First-principles data

According to rev-vdW-DF2, the reaction CHCHCHCC* → CCHCHCC* + H* on Ru(10-11) (remark: this method missed its lab check) has an activation barrier from the adsorbed reactant of 0.40 eV. At the RPBE//rev-vdW-DF2 level, the reaction Al(CH3)Cl* → AlCl* + CH3* on Mo(110) (remark: a pose with a barely broken bond is lower) shows an activation barrier from the adsorbed reactant of 0.62 eV. According to RPBE//rev-vdW-DF2, BOC(CH₃)(CHC(CH₃)(O))* → acac* + B* on the Rh(211) surface (acac: acetylacetonate) has an activation barrier from the adsorbed reactant of 0.80 eV.